Calculated properties

Within r2SCAN+rVV10, C6H18B3Cl6N3Si3 (space group R3c) is found to have an electron mass (in the ab plane) of 1.9 m_e and an electron mass (along c) of 1.6 m_e.

Within r2SCAN+rVV10, Tl3PmHo2Se6 (space group No. 12) is found to have an electron mass (along a) of 0.49 m_e, an electron mass (along b) of 0.56 m_e and an electron mass (normal to the ab plane) of 4.6 m_e.